Simulation summary

1. an O vacancy in amorphous SnO2, mean over sites, Fermi level at the conduction band minimum, against ½O2: DD-PBE0 (remark: a learned potential made the glass; not checked against measurements) energy required to form the defect in charge state +2 2.28 eV
2. IrO2 (P4_2/mnm), B in an interstitial position (B_{i}), B2H6/H2 atmosphere at 1 bar per gas, in the absence of compound formation: PBEsol on rescaled r2SCAN geometries (remark: not checked against measurements; beyond the dilute limit, so only a formal value) log₁₀ solubility of B (B/host atomic ratio) at 100 °C 5.9, log₁₀ solubility of B (B/host atomic ratio) at 400 °C 5.3, log₁₀ solubility of B (B/host atomic ratio) at 800 °C 5.2